DFT results

[r2SCAN] Ba2IrN2 [I4/mmm], (211) surface: work function = 1.7 eV
[r2SCAN] Na₁₃Pb₂ intermetallic [P1̄], (011̄) surface plane: work function = 2.5 eV
[r2SCAN] orthorhombic dicobalt silicide, (100) surface plane: work function = 4.4 eV
[r2SCAN] HfTa3Si2 [Fmm2], (110) surface: work function = 3.9 eV
[r2SCAN] MnGe (manganese monogermanide) [P6₃/mmc], (101̄1) surface plane: work function = 4.2 eV
[r2SCAN] B2 TiCo [Pm-3m], (111) surface: work function = 3.6 eV
[r2SCAN] Y₂GaSn intermetallic [P2₁/m], (101̄) surface plane: work function = 2.7 eV
[r2SCAN] thorium nickel carbide (Th₂NiC) [Cmcm], (111) surface plane, ISPIN = 1: work function = 2.9 eV
[r2SCAN] TbMgCo4 [F-43m], (110) surface: work function = 3.6 eV
[r2SCAN] L21 Co₂MnSn, (331) surface plane: work function = 4.3 eV
[r2SCAN] pyrite copper disulfide, (210) surface plane: work function = 5.4 eV
[r2SCAN] Pt₂Si (diplatinum silicide) [I4/mmm], (101) surface plane: work function = 5.0 eV [lab value: Pt2Si (I4/mmm): work function 5.6 eV]